| formula | space group | system | theory | vF (Fermi-surface average) [×10⁵ m/s] |
|---|---|---|---|---|
| YAgSn | P63mc | at the r2SCAN equilibrium geometry | r²SCAN+SOC | 5.46 |
| Sc2Au2Sn | P4/mbm | at the r2SCAN equilibrium geometry | r²SCAN+SOC | 6.22 |
| ZrMoSi | Pnma | r2SCAN cell and atomic positions, with c > a > b | r²SCAN+SOC | 3.85 |
| Sr2Au6Zn3 | R-3c | at the r2SCAN equilibrium geometry | r²SCAN | 7.15 |
| Nb5Pt3O | P63/mcm | at the r2SCAN equilibrium geometry | PBEsol | 3.24 |
| Zr2Si | I4/mcm | at the r2SCAN equilibrium geometry | PBEsol | 4.62 |
| Hf4NiP | P4/mcc | at the r2SCAN equilibrium geometry | PBEsol | 2.98 |
| Rh3Ga5 | P-1 | r²SCAN geometry, a < b < c setting | PBEsol | 3.18 |
| thiospinel CuRh2S4 | - | at the r2SCAN equilibrium geometry | HSE06 | 2.19 |
| half-Heusler MgCuSb | - | at the r2SCAN equilibrium geometry | r²SCAN | 5.99 |
| L12 TaRh3 | - | at the r2SCAN equilibrium geometry | LAK | 6.51 |
| LuNi2Ge2 | I4/mmm | at the r2SCAN equilibrium geometry | PBEsol | 5.28 |
| LuNiAl | P-62m | at the r2SCAN equilibrium geometry | PBEsol | 4.30 |
| α-PdBi2 | - | r2SCAN-relaxed structure, b < c < a | r²SCAN+SOC | 6.21 |
| NbNiAs | Pnma | r2SCAN cell and atomic positions, with c > a > b | r²SCAN+SOC | 4.18 |
| NaAlGe | P4/nmm | at the r2SCAN equilibrium geometry | PBEsol | 4.80 |